DFT results

triclinic MnGa3(NO2)4(NO3)16 (P1, no. 1), (110) slab by r2SCAN+rVV10 (remark: perhaps lowered by a distortion) => E_surf 0.24 J m⁻²
half-Heusler ZrPtSn, (110) slab by r2SCAN => E_surf 1.92 J m⁻²
monoclinic Mn4Co5Ga (C2/m, no. 12) by r2SCAN => ΔHf -0.15 eV atom⁻¹
rhombohedral Li2MnBr6 (R-3, no. 148) by r2SCAN+rVV10 => density 4.15 g/cm³, signed distance to the hull of all other phases (positive above) -2 meV per atom, cohesive energy 2.93 eV atom⁻¹